formula  system  functional  remark  core-level V 2p3/2 binding-energy shift (relative to V bonded to 4 O in gaseous VO(OiPr)3) [eV]
α-cristobalite SiO2(101) slab with single (Q3) silanols at a coverage of 4.9 nm⁻²  V atom (in C6H14O3V; bonded to 3 O, and to O of the surface) of the adsorbed product of the step O-H* + VO(OiPr)3 → O-VO(OiPr)2* + iPrOH, surface coverage 0.61 nm⁻²  PBEsol ΔSCF on r2SCAN+rVV10 geometries  not checked against measurements; the product may have lower forms; less sure for a transition metal in a compound  0.62